Calculated properties

r2SCAN run on a-InGaZnO₄ model prepared by cooling at 270 K/ps, O atom (bonded to 1 In, 1 Ga and 1 Zn; 2.62 Å from the defect) at an O vacancy (charge 0; the missing O was bonded to 2 In, 1 Ga and 1 Zn; nearest metals Ga at 1.6 Å, In at 1.9 Å, Zn at 2.0 Å, In at 2.3 Å and In at 3.6 Å) (remark: not checked against measurements; a learned potential made the glass; with the core hole its sign may differ) finished: initial-state O 1s binding-energy shift (relative to its element's mean in the defect-free film) = 0.23 eV, initial-state O 1s binding-energy shift (relative to the same atom without the defect) = 0.32 eV